DFT results

At the r2SCAN ΔSCF on r2SCAN+rVV10 geometries level, a C atom (in C5H9N2, which has no bond to the surface; bonded to 3 H and N; one of 2 alike) of reacted 1,3-dimethylimidazol-2-ylidene (turned into C5H9N2 (with H from the slab, with no bond to the surface)) on (101) face of alpha-cristobalite SiO2 carrying 4.9 hydroxyls per square nanometre as single silanols (areal coverage of 0.61 per square nanometer) (remark: its lab check passed, but had no case like this; other products may be lower) shows a BE(C 1s) relative to E_vac of the surface prior to adsorption (single-line experimental calibration) of 292.46 eV.